Simulation summary

r2SCAN with HSE06 band edges gives Sn on Ti's site in anatase TiO2 [I41/amd] (in the growth that favours it most, with chemical potentials relative to the elements of 0 eV for Sn and -4.39 eV for Ti) (remark: not checked against measurements) a formation energy (charge +2, Fermi level at VBM) of -0.26 eV, a formation energy (charge 0, Fermi level at VBM) of 0.57 eV and a midgap formation energy of 0.57 eV.